Computed values

substitutional Cl at the O site in low-density amorphous InGaZnO4 (ρ = 5.53 g/cm³), fourfold O site in the pristine host, with Ga at 1.87 Å and In at 2.11, 2.24 and 2.42 Å; DFT-HSE06 (remark: a learned potential made the glass; not checked against measurements; one site in one model; includes a lasting rearrangement of the glass); reaction energy for filling the oxygen vacancy with ½Cl2 (charge state 0 → +1, Fermi level at the CBM, negative if favorable) -0.94 eV; reaction energy for filling the oxygen vacancy with ½Cl2 (charge state +2 → +1, Fermi level at the CBM, negative if favorable) -1.06 eV
α-cristobalite SiO2(101) with 4.9 single silanols per nm², reaction O-Sn(NMe2)3* + NH3 → O-Sn(NH2)(NMe2)2* + HNMe2 (co-reactant's ligand exchange; following O-H* + Sn(NMe2)4 → O-Sn(NMe2)3* + HNMe2; the grafted Sn is bonded to one O of the surface), 1.63 nm² cell; HSE06-D3(BJ)//r2SCAN+rVV10 (remark: r2SCAN+rVV10 missed its lab check on barriers); transition-state energy relative to the adsorbed state 0.53 eV; saddle-point energy relative to the separated reactants -0.20 eV; activation energy of the reverse reaction starting from the adsorbed products 0.54 eV; energetic span of the reaction path, desorption included (largest rise from any state to a later one) 0.75 eV
cluster of 2 Mo atoms on the bare monoclinic HfO2(-111) surface, minimum-energy configuration found, non-reacted with the surface; r2SCAN+rVV10 (remark: this method missed its lab check; rests on an intact structure that is metastable against reacting with the surface); average adatom–adatom binding energy per atom of the cluster, isolated-adatom reference (positive = attractive) 1.49 eV; energy required to detach a single atom from the cluster onto the bare surface as an isolated adatom 2.98 eV